At the rev-vdW-DF2 level, the H-transfer step from adsorbed SiH2Cl2 to the Mo(321) surface, SiH2Cl2* → SiHCl2* + H* (remark: not checked against measurements) shows a reaction energy for separately adsorbed reactants and products of -2.81 eV.
According to ωB97M-V/SMD//B3LYP-D4, Ga–As bond oxidation in GaCl2(H2O)-AsH2 (GaAs cluster model) by aqueous H2O2 (3 further explicit waters, etchant at 1 mol/L, multistep oxidation) (remark: this method missed its lab check; in ωB97M-V/SMD it lies below a neighboring minimum, so is no barrier from that side; includes the metal's uptake of water; the metal may hold too few waters) has a ΔG_TS2 relative to the free reactants (Ga-As breaking, T = 25 °C) of -271.5 kJ/mol.
At the transition-state theory on HSE06-D3(BJ)//r²SCAN+rVV10 level, the reaction O-H* + MoCl5 → O-MoCl4* + HCl at a full inhibitor layer of butylphosphonic acid (bound by BuPO3H2 + OH* → PC4H10O3* + H2O; 3.3 per nm²), less one molecule per cell, on amorphous HfO2 with 6.7 OH per nm² (1.19 nm² cell, gas at 10 Pa) (remark: not checked against measurements; a product has no bond to the surface, and might desorb; from a constrained structure, not a true saddle; one patch of a glass that a learned potential made; the separated products may be too high; with estimated vibrations) shows a log10 of net reaction events per site per second at 250 °C, disregarding competing reactions of 4.1, a log10 of net reaction events per site per second at 400 °C, disregarding competing reactions of 4.1 and a log10 of net reaction events per site per second at 550 °C, disregarding competing reactions of 3.9.
At the r²SCAN+rVV10 level, Hf-alloyed BaTiO3 perovskite with 1 Hf on the Ti sublattice per 8 formula units (stress-free, space group R3m) (remark: not checked against measurements) shows an O character of the VBM of 0.99, a fraction of Ti character at the bottom of the conduction band of 0.87 and a fraction of O character at the bottom of the conduction band of 0.10.
According to r²SCAN+rVV10, host Ga-O bond close to the interface of an amorphous HfO2 film on amorphous InGa3Zn2O8 (1.6 Å into the amorphous InGa3Zn2O8 from interface 2, total charge 0, reaction: among the atoms of Ga-O + H2, a step that breaks Ga-O, In-O, In-O, Hf-O, Hf-H and H-H and forms In-H, O-Hf and O-H) (remark: one path at one site in one model; the reactants have a lower arrangement; not checked against measurements) has an initial-state energy on the reaction path, measured from the bare neutral site and isolated H2 of 0.73 eV.
At the ωB97M-V without VV10//ωB97X-D3(BJ) level, gaseous Ru(O2CH)2 (name: bis(formato)ruthenium) (remark: not checked against measurements) shows a static isotropic electronic polarizability α_iso of 9.80 Å^3.
At the transition-state theory on r²SCAN+rVV10 level, the reaction O-[C4H12NSi]* + Ti(NMe2)4 → O-Ti(NMe2)3* + [C4H12NSi]NMe2 (Ti(NMe2)4 = tetrakis(dimethylamido)titanium) at a full inhibitor layer of bis(dimethylamino)dimethylsilane (bound by SiMe2(NMe2)2 + H* → SiC4H12N* + C2H7N; 2.1 per nm²), less one molecule per cell, on amorphous SiO2 with 4.1 OH per nm² (1.45 nm² cell, gas at 10 Pa) (remark: not checked against measurements; a higher saddle may lie on the way; an unconfirmed saddle; one patch of a glass that a learned potential made; the reference layer relaxed to a lower form; the slab has a lower form; with estimated vibrations) shows a log10 A (s⁻¹), reaction from the adsorbed state, 250 °C of 11.8 and a lg(k/s⁻¹) for the reaction starting from the adsorbed state, 250 °C of -2.1.
At the DD-r²SCAN level, the point defect Mg_Si in β-Si3N4 (space group P63/m, No. 176) (net spin 1 μB at charge -1 and 0 μB at charge -2) shows a charge-state transition level (-1/-2) referenced to the VBM of 2.00 eV and a charge-state transition level (-1/-2) under the CBM of 4.95 eV.
At the PBEsol ΔSCF on r²SCAN geometries level, a Hf atom (bonded to 5 O at 1.96 to 2.29 Å, 1 H at 2.07 Å and 1 N at 2.29 Å; bonded to the added H; 2.5 Å into the monoclinic HfO2(010) from the electrode's outer plane) at interstitial H (1.7 Å into the monoclinic HfO2(010) from the electrode's outer plane) in a stack of (010)-oriented monoclinic HfO2 between two (001)-oriented TiN electrodes (remark: atoms' shifts narrowly missed their lab check; one small model of the interface; the stack has a lower, rebuilt form; includes a wider rearrangement of the stack; atoms move off their sites; without the defect, a final state screened by an electron from the metal, up to 1 eV under the poorly screened one; a final state screened by an electron from the metal, up to 1 eV under the poorly screened one; the frozen core made Hf's shifts 21% too large in test molecules) shows a Hf 4f binding energy shift with respect to the same atom without the defect of 0.60 eV, an initial-state Hf 4f binding energy shift relative to the same atom in the defect-free structure of 0.56 eV and a final-state contribution to the Hf 4f core-level shift relative to the same atom without the defect of 0.04 eV.
According to HSE06-D3//r²SCAN+rVV10, TiCl4 on the bare (0001) facet of hexagonal La2O3 (coverage 0.83 per nm², intact) (remark: not checked against measurements) has an adsorption energy (negative if bound) of -3.36 eV.
At the HSE06 level, a Si dangling bond with three C neighbors and an added H atom near the 4H-SiC(0001)/Al2O3 interface (0.9 Å into the 4H-SiC from interface 1, the Si face, (0001), of 4H-SiC against Al2O3) (remark: one site in one model) shows a net spin magnetic moment in charge state 0 of 0.00 μB.
According to HSE06, the molecular O2 interstitial defect in amorphous GaZnO (Ga/Zn = 1/5) (at a site beside a void where it rests at charge 0 as a triplet O2 molecule, with O bonded to no metal, and O bonded to Zn at 2.38 Å) (remark: a learned potential made the glass; not checked against measurements, and a related check on crystals missed; one site in one model) has a charge-state transition level (0/-1) under the CBM of 1.25 eV.
At the scalar-relativistic PBE0 level, an isolated pair of neutral Mn and Ga atoms (lowest electronic state found, relative to the separate atoms) (remark: not checked against measurements) shows an interatomic potential at 0.6 Å of 662.7 eV, an interatomic potential at 0.7 Å of 389.6 eV, an interatomic potential at 0.8 Å of 241.4 eV, an interatomic potential at 0.9 Å of 151.3 eV, an interatomic potential at 1 Å of 95.32 eV and an interatomic potential at 1.1 Å of 61.21 eV.
According to PBE0-D3(BJ)//ωB97X-D3(BJ), the gas-phase dissociation GeClI3 → GeClI2 + I (remark: not checked against measurements) has a bond cleavage energy at 0 K of 2.35 eV.
At the r²SCAN+rVV10 level, a free-standing fluorite (Fm-3m) CeO2(100) slab with 6 cation layers (with 1 H2O taken up on each face per 29 Å² cell) (remark: the same calculation in HSE06 missed its lab check; sensitive to the arrangement of H; the k-mesh can miss a band edge) shows an IE from the bulk valence band edge (two-face mean) of 6.70 eV.
According to LAK on r²SCAN geometries, an O atom (bonded to 2 In and 1 Zn; 3.08 Å from the defect) at an O vacancy holding two H (charge 0; as two H on metals; the missing O was bonded to 3 Zn; nearest metals Zn at 1.6 Å, Zn at 2.1 Å, Zn at 2.3 Å, Zn at 3.1 Å and In at 3.7 Å) in a-InGaZnO4 cooled at a rate of 270 × 10¹² K/s (remark: such values missed their lab check; a learned potential made the glass) has an electric quadrupole coupling constant C_Q of the O-17 nucleus of 3.35 MHz.